DFT results

[GGA-PBEsol] Sr2MnO3 [Immm, orthorhombic], -1% uniaxial deformation along [010]: lowest optical phonon at the zone centre (negative if imaginary) = 127.2 cm⁻¹
[PET-OMat-S (machine-learned potential)] Cs2HgS2 [I4/mmm, tetragonal]: lowest optical phonon at the zone centre (negative if imaginary) = 20.29 cm⁻¹
[HSE06] SrZnSeO5 [C2/c, monoclinic]: lowest optical phonon at the zone centre (negative if imaginary) = 35.22 cm⁻¹
[PET-MAD-S 1.6 (machine-learned potential)] delafossite PtCoO2, +2.4% biaxial (0001) strain at constant perpendicular cell length: lowest optical phonon at the zone centre (negative if imaginary) = 151.5 cm⁻¹
[r²SCAN] TiCu2Al [Fm-3m], -0.8% biaxial strain in the (001) plane: lowest optical phonon at the zone centre (negative if imaginary) = 144.9 cm⁻¹
[GGA-PBEsol] Zr3ScAg4 [I4mm, tetragonal]: lowest optical phonon at the zone centre (negative if imaginary) = 66.91 cm⁻¹
[r²SCAN] Sc2S3 [C2/m]: lowest optical phonon at the zone centre (negative if imaginary) = 128.6 cm⁻¹, mean lattice thermal conductivity at 300 K = 5.324 W/(m K), mean lattice thermal conductivity at 300 K with a single isotope of each element = 5.339 W/(m K)
[r²SCAN] Sc2YAl2N5 [R3m, rhombohedral], -1.5% (0001) biaxial strain: lowest optical phonon at the zone centre (negative if imaginary) = 114.2 cm⁻¹
[Stillinger-Weber (force field)] Cd3Hg2SeTe4 [R3m], -1.6% biaxial strain in the (10-10) plane: lowest optical phonon at the zone centre (negative if imaginary) = 25.83 cm⁻¹
[SevenNet-l3i5 (machine-learned potential)] Be5Ti [P6/mmm, hexagonal]: lowest optical phonon at the zone centre (negative if imaginary) = 260.1 cm⁻¹
[r²SCAN] RbAgC2 [P4/mmm]: lowest optical phonon at the zone centre (negative if imaginary) = 41.42 cm⁻¹
[rVV10] BiGaO2S [P4mm, tetragonal]: lowest optical phonon at the zone centre (negative if imaginary) = 104.5 cm⁻¹
[GGA-PBEsol] Li3TaO4 [C2/m], +2% biaxial strain in the (001) plane, other dimensions held: lowest optical phonon at the zone centre (negative if imaginary) = 70.20 cm⁻¹, mean electronic relative permittivity = 3.975, long-wavelength refractive index (mean over directions) = 1.994
[r²SCAN] BaRhSiO6 [P312]: lowest optical phonon at the zone centre (negative if imaginary) = 92.76 cm⁻¹
[GGA-PBEsol] Heusler MnCo2Ge, +1.6% uniaxial deformation along [111]: lowest optical phonon at the zone centre (negative if imaginary) = 208.4 cm⁻¹
[r²SCAN] HfZr2SiC4 [P3m1, trigonal]: lowest optical phonon at the zone centre (negative if imaginary) = 53.04 cm⁻¹, mean lattice thermal conductivity at 300 K = 29.25 W/(m K), lattice thermal conductivity across the c axis at 300 K = 37.89 W/(m K), mean lattice thermal conductivity at 300 K with a single isotope of each element = 31.14 W/(m K)
[GGA-PBEsol] Ca2Rh3Ni [R-3m, rhombohedral], -1% uniaxial deformation along [1-100]: lowest optical phonon at the zone centre (negative if imaginary) = 101.4 cm⁻¹
[PET-MAD-S 1.6 (machine-learned potential)] InGaAl4As6 [P3m1, trigonal]: lowest optical phonon at the zone centre (negative if imaginary) = 36.32 cm⁻¹, mean lattice thermal conductivity at 300 K = 26.49 W/(m K), lattice thermal conductivity across the c axis at 300 K = 32.78 W/(m K), lattice thermal conductivity along the c axis at 300 K = 13.89 W/(m K), mean lattice thermal conductivity at 300 K with a single isotope of each element = 26.70 W/(m K)
[rev-vdW-DF2] In2BiSe [R-3m]: lowest optical phonon at the zone centre (negative if imaginary) = 70.42 cm⁻¹
[PET-OMat-S (machine-learned potential)] AlInGa2N2As2 [Pm, monoclinic], +3% (001) biaxial strain: lowest optical phonon at the zone centre (negative if imaginary) = 77.75 cm⁻¹
[GGA-PBEsol] La4SiSeS2 [P2/m, monoclinic]: lowest optical phonon at the zone centre (negative if imaginary) = 83.70 cm⁻¹, electron-phonon coupling constant λ = 0.268, electrons' mean free path at 300 K = 8.464 nm
[MACE-MPA-0 (machine-learned potential)] FeAuF6 [R-3]: lowest optical phonon at the zone centre (negative if imaginary) = -75.81 cm⁻¹
[GGA-PBEsol] LiAgAl2S4 [I-4, tetragonal]: lowest optical phonon at the zone centre (negative if imaginary) = 64.91 cm⁻¹, mean electronic relative permittivity = 5.248, long-wavelength refractive index (mean over directions) = 2.291, birefringence (extraordinary less ordinary index) = -0.028
[GGA-PBEsol] Ba4N2HBr [R-3m, rhombohedral], -0.75% (0001) biaxial strain: lowest optical phonon at the zone centre (negative if imaginary) = 22.62 cm⁻¹
[r²SCAN] orthorhombic LaYO3, -2.4% (001) biaxial strain: lowest optical phonon at the zone centre (negative if imaginary) = 44.17 cm⁻¹, mean electronic relative permittivity = 4.281, long-wavelength refractive index (mean over directions) = 2.069
[HSE06] wurtzite SiGe [P63mc], at 4 GPa: lowest optical phonon at the zone centre (negative if imaginary) = 71.10 cm⁻¹
[HISS] SrMgZnGa2 [I-4m2, tetragonal], -0.75% (110) biaxial strain: lowest optical phonon at the zone centre (negative if imaginary) = 96.48 cm⁻¹
[r²SCAN] CuIr3 [Cmmm], -2.4% uniaxial strain along [100]: lowest optical phonon at the zone centre (negative if imaginary) = 65.90 cm⁻¹
[MACE-MPA-0 (machine-learned potential)] MgAl [P4/mmm, tetragonal]: lowest optical phonon at the zone centre (negative if imaginary) = 182.7 cm⁻¹
[r²SCAN] Al3Ni2 [Immm, orthorhombic], +1% (100) biaxial strain: lowest optical phonon at the zone centre (negative if imaginary) = 88.13 cm⁻¹
[r²SCAN] Fe7Al2 [P-3m1, trigonal], under an applied pressure of 3 GPa: lowest optical phonon at the zone centre (negative if imaginary) = 125.4 cm⁻¹
[rVV10] WV2S2Se4 [Cm]: lowest optical phonon at the zone centre (negative if imaginary) = 80.74 cm⁻¹